| formula | system | method | remark | ⁷¹Ga quadrupole coupling constant (C_Q) [MHz] |
|---|---|---|---|---|
| low-density a-InGaZnO4 (ρ = 5.53 g/cm³) | Ga atom (bonded to 4 O; 2.71 Å from the defect) at an O vacancy holding two H (charge 0; as two H on metals; the missing O was bonded to 1 In, 1 Ga and 1 Zn; nearest metals Zn at 2.6 Å, In at 2.6 Å, Ga at 2.7 Å, Zn at 2.9 Å and Zn at 3.2 Å) | HSE06 on r²SCAN geometries | such values missed their lab check; a learned potential made the glass | 24.6 |